First-principles data

Al2Cu8AgPt in #1, In(Ag) defect, on 1 of 4 sublattice sites by LDA (remark: doubtful: it includes the strain energy of another functional's geometry) => substitution energy 0.12 eV
SrAl3Si in I4mm, Zn substituting for Si, 1 in 5 by HSE => substitution energy -0.35 eV
Hf4O in #15, W(Hf) defect (14-fold site), on 1 of 24 sublattice sites by PET-MAD-S 1.6 (machine-learned potential) => substitution energy 1.81 eV
V3S4 (trivanadium tetrasulfide) in #176, Cl(S) defect (4-fold site), on 1 of 16 sublattice sites by r²SCAN => substitution energy 0.18 eV
Sc4Ru2GaSn in R-3m, Cd substituting for Ga, 1 in 4 by OFR2 (remark: doubtful: it includes the strain energy of another functional's geometry) => substitution energy 0.83 eV
ZnGeO3 (zinc metagermanate) in #62, Pd(Ge) defect, on 1 of 8 sublattice sites by r2SCAN+rVV10+SOC => substitution energy 4.23 eV
Cu3Co2Hf3 in #157, Ir(Co) defect, on 1 of 6 sublattice sites by BEEF-vdW (remark: doubtful: it includes the strain energy of another functional's geometry) => substitution energy -0.70 eV
RhTaSi in #62, Nb(Ta) defect, on 1 of 8 sublattice sites by r²SCAN => substitution energy -0.15 eV
ordered In0.5Ga0.5As0.25Sb0.75 in #6, P(Sb) defect (site 3 of 3), on 1 of 12 sublattice sites by SG4 (remark: doubtful: it includes the strain energy of another functional's geometry) => substitution energy -0.38 eV
Al3Cr in #139, Mo(Cr) defect, on 1 of 8 sublattice sites by MACE-MPA-0 (machine-learned potential) => substitution energy -0.58 eV
Zn2CdMg3S6 in #160, P(S) defect (site 5 of 6), on 1 of 18 sublattice sites by GGA-PBEsol (remark: doubtful: it relaxed to a cell whose proportions differ from the given one's by over 8%) => substitution energy 2.38 eV
ringwoodite (magnesium orthosilicate), Zn(Si) defect, on 1 of 8 sublattice sites by r2SCAN+D4 => substitution energy 9.11 eV